r2SCAN predicts that a substitutional Ta impurity at the Y site in Mg3Y3Ir2Zn (P31m, #157) (1 in every 9 substituted) has an a-axis lattice constant of 7.386 angstrom, a c of 3.941 angstrom, a mean dopant-site bond length (CN = 11) of 3.003 angstrom and a ΔV/V (per-atom volumes) of -2.015 %.
PBEsol predicts that RbNaCdO2 (C2/c, #15) has an a-axis lattice constant of 7.473 angstrom, a unit cell dimension b of 10.04 angstrom, a c of 6.058 angstrom, a density of 4.679 g/cm³, an average nearest-neighbor distance ⟨dNN⟩ of 2.364 angstrom and a ∠(a, c) of the conventional cell of 127.8 deg.
r2SCAN gives a substitutional In impurity at the Mg site in pseudobrookite-type magnesium dititanate (1 in every 6 substituted) an a-axis lattice constant of 3.740 angstrom, a unit cell dimension b of 9.770 angstrom, a c of 10.10 angstrom, a mean dopant-site bond length (CN = 6) of 2.140 angstrom and a ΔV/V (per-atom volumes) of 1.660 %.
HSE06 gives Pb2SnSSe2 (Imm2, #44) an a-axis lattice constant of 4.270 angstrom, a unit cell dimension b of 6.051 angstrom, a c of 12.93 angstrom, a density of 7.188 g/cm³, an average nearest-neighbor distance ⟨dNN⟩ of 2.929 angstrom and a shortest nearest-neighbor distance of 2.899 angstrom.